Computed values

[r2SCAN+rVV10] shorted FeCAP made of (001)-oriented Pca21 Hf0.5Zr0.5O2 and (111)-oriented, titanium-terminated TiN electrodes, 8 cation planes thick, ordered alloy, rock-salt TiN strained to fit the film, abrupt single-domain model, polarization counted from cubic fluorite, with 1/2 O added and 1/2 H added for each outermost cation at its top interface, polarized toward the top interface (remark: not checked against measurements): zero-field Pz of the mid-film structure (cubic fluorite reference) = 55.1 μC/cm², electric displacement field at the center of the film = 55.2 μC/cm², εzz at the film center (relative to bulk at the same in-plane lattice) = -0.1 %, average out-of-plane polar cation–anion displacement in the bulk = 0.29 Å